Simulation summary

Crystal; Symmetry; Case; Theory; Theoretical band gap [eV]; expt.
Ga2S3 (gallium(III) sulfide); Imm2; under an applied pressure of 6 GPa; SCAN; 2.17; Ga2S3 (Cc) at ambient pressure: band gap 3.2 eV
GaSe; -; sheet, +2% biaxial strain in its plane; GGA-PBEsol; 1.64; -
ordered Mg0.5Hg0.5S; P-4m2; -; PBEsol+D3(BJ); 1.19; -
Ga2MoSc; Pmm2; under biaxial strain of +2% in the (001) plane; GGA-PBE; 0.00; -
ordered NiSi0.25Ge0.75; Pmn2_1; +3% [001] uniaxial strain; vdW-DF-cx; 0.00; -
InGaAl2Sb4; P1; Cm order with 54% unlike pairs; revTPSS; 0.36; -
SnGaIn10; C2; ε_biax = +2.4% in the (001) plane, all other strains zero; GGA-PBE; 0.00; -
ZrNiSi2; P4/mmm; -; GGA-PBEsol; 0.00; -
ordered Sn0.5Si0.5O2; P321; -; DFT-LDA; 2.24; -
Mo2S3Se; -; sheet; GGA-PBE; 1.73; -
Ti2ZrN3; P-3m1; under biaxial strain of +3% in the (10-10) plane; PW91; 0.00; -
HfO2; P42/nmc; -; DFT-LDA; 4.46; HfO2 (amorphous): band gap 5.7 eV (electron energy loss spectroscopy)
ordered Sc0.5Al0.5N; P4/mmm; under an applied pressure of 9 GPa; GW (G₀W₀@PBE); 1.66; -
Mo4WZrN6; P3m1; under an applied pressure of 4 GPa; rev-vdW-DF2; 0.00; -
WSe2 (tungsten diselenide); -; nanosheet; HSE06@PBE; 2.00; -
ordered GaP0.25As0.25Sb0.5; P3m1; -; HSE06 hybrid DFT; 0.00; -